## F-decorated V_O near the interface between the (100) face of orthorhombic HfO2 and amorphous SiO2, 0.7 Å into the orthorhombic HfO2 from interface 1
DFT-r2SCAN results
remark: one site in one model; a lower state of another sort isn't counted; not checked against measurements
binding energy (positive if bound) relative to a free F atom (Fermi level at the VBM of orthorhombic HfO2): 3.65 eV
binding energy (positive if bound) relative to a free F atom (Fermi level at mid-gap of orthorhombic HfO2): 6.09 eV

## the reaction SiH3Cl* → SiH3* + Cl* on Ni-terminated δ-Ni2Si(100) (axes b < a < c) precovered with 5.7 CO per nm², 1.05 nm² cell
harmonic transition-state theory on RPBE//rev-vdW-DF2 results
remark: the layer rearranges into a higher form than its reference, and a lower one may exist; it may split as it lands; the barrier may be too high, as the path starts above the reactants' lowest state; no saddle was found on the path
log10 of the forward rate constant in s⁻¹ at 200 °C: -0.2
log10 of the forward rate constant in s⁻¹ at 300 °C: 2.2
log10 of the forward rate constant in s⁻¹ at 400 °C: 3.9

## the reaction Al(CH3)2Cl* → Al(CH3)Cl* + CH3* on Al/Ni-terminated NiAl(110) precovered with 22.4 Ni per nm², 0.94 nm² cell
r2SCAN+rVV10//rev-vdW-DF2 results
remark: the same calculation in rev-vdW-DF2 missed its lab check on clean surfaces' barriers; the surface itself rearranges; may include the slab's own magnetism; the program warned about an electronic state; the layer rearranges into a higher form than its reference, and a lower one may exist
activation energy from the adsorbed reactant: 0.11 eV

## α-cristobalite SiO2(101) with a single-silanol density of 4.9 nm⁻², reaction Mg-O-H* + ZnEt2 → Mg-O-ZnEt* + C2H6 (next cycle's ligand exchange; following O-H* + MgCp2 → O-Mg(C5H5)* + CpH and then O-Mg(C5H5)* + H2O → O-Mg(OH)* + CpH; the grafted Mg is bonded to two O and one OH of the surface), 1.63 nm² cell
HSE06-D3(BJ)//r2SCAN+rVV10 results
remark: the starting surface has a lower form
calculated band gap of the thin slab before the reaction step (surface states included): 6.67 eV
highest occupied orbital energy E_HOMO of the unreacted slab (vacuum level at zero): -8.13 eV
pre-reaction slab LUMO (vs. vacuum): -1.46 eV

## the aqueous conversion of [Co(C6H4O7)(H2O)3]⁻ (octahedral, singlet, ligand bound by 1 alcohol O and 2 carboxyl O) to [Co(C6H5O7)(OH)(H2O)2]⁻ (octahedral, singlet, ligand bound by 1 alcohol O and 2 carboxyl O, protonated at carboxyl O), balanced by liquid water; ligand, in any protonation state: citrate
r2SCAN-D4/SMD//B3LYP-D4 with no outer waters results
remark: not checked against measurements
ΔG⦵ at 25 °C: 1.7 kJ/mol

## vacant O site near the boundary between a nitrided SiO2 film and the polar faces of the 4H polytype of SiC, 5.6 Å into the amorphous SiO2 from interface 1, the Si face, (0001), of 4H-SiC against nitrided SiO2, total charge +1, reaction: Si-H-Si → Si-Si + H on a nearby anion
r2SCAN + harmonic transition-state theory results
remark: one path at one site in one model; only H's modes are counted; no tunnelling; not checked against measurements
forward H/D kinetic isotope effect at 125 °C: 1.7
forward H/D kinetic isotope effect at 400 °C: 1.5
k_r,H/k_r,D at 125 °C: 2.3
k_r,H/k_r,D at 400 °C: 1.7

## F-43m InP containing 6.1×10²⁰ cm⁻³ of As_P defects (3.12% of P sites), periodic array of neutral dopants, at the undoped r2SCAN+rVV10 lattice, no spin-orbit coupling
TASK on r2SCAN geometries results
remark: not checked against measurements
no. of free carriers per dopant (host conduction or valence band): 0.00

## amorphous gallium-zinc oxide (1:5 Ga:Zn), Zn atom (bonded to 4 O; 2.43 Å from the defect) at an O vacancy (charge 0; the missing O was bonded to 4 Zn; nearest metals Zn at 1.5 Å, Zn at 1.5 Å, Zn at 1.9 Å, Zn at 2.4 Å and Zn at 3.4 Å)
DFT-r2SCAN results
remark: not checked against measurements; a learned potential made the glass; with the core hole its sign may differ
Zn 1s BE shift (initial state only) vs. mean Zn BE of the defect-free film: 0.32 eV
initial-state chemical shift of the Zn 1s XPS binding energy from the same atom's defect-free value: 0.34 eV

## hydroxylated monoclinic ZrO2(-111) surface (4.5 bridging OH/nm²), surface O atom (bonded to H and Zr, and to Al of the adsorbate; 0.2 Å above the adsorbate-free surface's top heavy atom) beside intact adsorbed AlMe2Cl, coverage 0.75 per nm²
r2SCAN ΔSCF on r2SCAN+rVV10 geometries results
remark: its lab check passed, but had no case like this; partly dissociated, with a bond stretched by over 18%; a bond of the surface opens
E_B(O 1s) (adsorbate-free surface E_vac = 0, calibrated to one experimental line): 536.44 eV
XPS chemical shift of O 1s from the substrate component: 1.78 eV
ΔBE_initial(O 1s) vs. substrate peak: 0.48 eV
final-state contribution to the O 1s core-level shift relative to the substrate peak: 1.30 eV

## amorphous indium-gallium oxide (1:5 In:Ga), O atom (bonded to 1 In and 2 Ga; 3.65 Å from the defect) at an O vacancy holding one H (charge -1; as H on metal; the missing O was bonded to 3 Ga; nearest metals Ga at 2.0 Å, Ga at 2.2 Å, Ga at 2.2 Å, Ga at 3.4 Å and In at 3.5 Å)
LAK on r2SCAN geometries results
remark: such values missed their lab check; a learned potential made the glass; it may ionize in a larger cell; metals trap two of the electrons, and in HSE06 such forms are almost never as stable as charge +1
¹⁷O quadrupole coupling C_Q (eQV_zz/h): 5.19 MHz

## H_i near the a-La2O3/a-SiO2 interface, 3.1 Å into the amorphous La2O3 from interface 1, bonded to 1 La + 1 O at charge +1, bonded to 3 La at charge -1
DFT-HSE06 results
remark: one site in one model; a metastable level; the H stays a proton, with its electrons on the stack's own atoms; this method missed its lab check
thermodynamic transition level ε(+1/0) relative to the valence band maximum of amorphous La2O3: 4.05 eV
trap depth below the conduction band of amorphous La2O3, +1/0 transition: 0.68 eV
thermodynamic transition level ε(+1/0) relative to the valence band maximum of amorphous SiO2: 6.15 eV
trap depth below the conduction band of amorphous SiO2, +1/0 transition: 1.32 eV
thermodynamic transition level ε(0/-1) relative to the valence band maximum of amorphous La2O3: 2.62 eV
trap depth below the conduction band of amorphous La2O3, 0/-1 transition: 2.11 eV

## ClF3 precursor or reactant on an unpassivated β-Si3N4(0001) surface, coverage 0.67 per nm², reacted: split into Cl (on N) and 3 × F (on Si), 3 Cl-F bonds opened
r2SCAN+rVV10 results
remark: not checked against measurements; the surface is metastable, as it has a lower form
E_ads for reactive adsorption from the gas phase (negative if exothermic): -12.82 eV

## S at the coincidence interface of Ru(0001) with Si-terminated 3C-SiC(111), one solute atom per 0.76 nm², matched at 4:3 surface cells, rotated by 30°, SiC strained by 1.4% and 1.4%
DFT-r2SCAN results
remark: not checked against measurements; an idealized interface, with no sites tried inside the SiC; includes a transfer of charge that parted faces wouldn't have
surface segregation energy, substitutional solute in bulk Ru to the SiC fracture surface, negative if bound: -4.28 eV

## Zr2Al2O7 (amorphous), one H2 molecule, at one cell's bottleneck, in a ring of 2 Al, 3 Zr and 5 O atoms, centred 1.23 Å from the nearest atom of the undisturbed glass, closest contact H to O 1.71 Å
rev-vdW-DF2 on r2SCAN+rVV10 geometries results
remark: not checked against measurements; a learned potential made the glass; bonds of the glass change; for the intact gas, which may also react with the glass; one of the path's saddles is unconfirmed, so the barrier may be too low; a lower path may be missing
permeation energy barrier ΔE_perm (top of the easiest pathway through the glass, with the free gas as zero): 2.38 eV
E_TS − E_min for diffusion (TS: highest point of the easiest path through the glass, min: lowest-energy site): 1.91 eV

## a-Ga2O3, Ga atom (neighbours O at 1.77, 1.84, 1.89 and 1.93 Å; nearest metal Ga at 3.11 Å; 2.41 Å from the defect) at interstitial H (charge +1; as a hydroxyl; nearest metals Ga at 2.4 Å, Ga at 2.5 Å, Ga at 2.7 Å, Ga at 3.0 Å and Ga at 3.5 Å)
HSE06 ΔSCF on r2SCAN geometries results
remark: not checked against measurements; a learned potential made the glass; includes a lasting rearrangement of the glass; without the cell's charged background, about 0.2 eV higher per unit of positive charge
Ga 2p binding energy relative to the average for gallium in the defect-free film: -0.32 eV

## Ir_Al in Al3Ti(110) (Al termination, depth 1.1 Å)
RPBE on rescaled rev-vdW-DF2 geometries results
remark: the same calculation in rev-vdW-DF2 missed its lab check on pure metals
energy to replace one aluminum atom with iridium using the elemental solids as reservoirs: -0.55 eV
energy change on moving the impurity to this site from an equivalent site 4.0 Å below the surface: -0.73 eV

## the aqueous oxidation of the Ge-Si bond of GeH3-SiH3 (a cluster model of SiGe) by H2O2 with F⁻, 3 further explicit waters, etchant at 1 mol/L, its parts already together, multistep oxidation
LC-ωPBE-D3(BJ)/SMD//B3LYP-D4 results
remark: this method missed its lab check; ωB97M-V's barriers for Ge and SiGe are far above those from measured etch rates
Gibbs free energy barrier at 25 °C (largest rise from the reactants or any preceding minimum): 135.8 kJ/mol
per-bond log10 TST rate (rate in s⁻¹) for 1 M preassociated etchant at T = 25 °C: -11.0

## CH2C(O)CHCCCH* → CH2C(O)CHCC* + CH* on Rh(100)
r2SCAN+rVV10//rev-vdW-DF2 results
remark: not checked against measurements
energy change of the surface reaction, each species adsorbed on its own: -0.78 eV

## vapor-phase conversion of RhF6 and In(CH3)3 into Rh(CH3)F5 and In(CH3)2F by exchange of ligands
r2SCAN-D4//ωB97X-D3(BJ) results
remark: not checked against measurements; a species has a lower, rearranged form; a species is a high-lying quartet, not what would really form
ΔH_rxn at 298 K: -152.8 kJ/mol

## free-standing (101) slab of tetragonal (P42/nmc) Hf0.5Zr0.5O2 with 6 cation layers, indexed on a 3.6 × 3.6 × 5.2 Å cell, Hf and Zr in alternate planes, bare, doped with 1 Ba for Hf and 1 O vacancy per 45 Å² cell, dopants in the second cation layer
LDA on r2SCAN+rVV10 geometries results
remark: not checked against measurements; the doped film is only metastable
ΔE_sol per Ba, B1 BaO → m-HfO2: -0.070 eV per Ba
Δ(E_vac,near − E_vac,far) on doping (faces near to and far from the dopants): -0.61 eV

## amorphous gallium-zinc oxide (5:1 Ga:Zn), O atom (bonded to 3 Ga and 1 Zn; 3.28 Å from the defect) at interstitial H (charge -1; as H on metal; nearest metals Ga at 1.6 Å, Zn at 2.0 Å, Ga at 3.1 Å, Zn at 3.1 Å and Zn at 3.2 Å)
DFT-r2SCAN results
remark: not checked against measurements; a learned potential made the glass; usually not the lowest form at this charge; includes a lasting rearrangement of the glass; without the cell's charged background, about 0.2 eV higher per unit of positive charge; with the core hole its sign may differ
O 1s BE shift (initial state only) vs. mean O BE of the defect-free film: 0.54 eV
initial-state chemical shift of the O 1s XPS binding energy from the same atom's defect-free value: 0.02 eV

## the reaction HI* → H* + I* on Al-terminated D023-ZrAl3(110)
rev-vdW-DF2 results
remark: this method missed its lab check
activation energy from the adsorbed reactant: 0.00 eV
E_TS relative to the gas-phase reactant: -0.39 eV

## bare Ru(0001), band of the symmetric Ru-F stretch of F bonded to three Ru (2 modes per cell) at the reacting site after the step WF5* → WF4* + F* (earlier: WF6 dissociates at its bond to F), 1.0 nm² cell
r2SCAN+rVV10 results
remark: not checked against measurements; the product may have lower forms
surface-normal component of the infrared intensity per cell: 9.7 km/mol

## single In adatom on bare rutile TiO2(110), unreacted with the surface
DFT-PBEsol results
remark: the same calculation in r2SCAN+rVV10 missed its lab check; depends on the slab's thickness
atomic binding energy to the surface, referenced to the atom in vacuum (positive if bound): 2.68 eV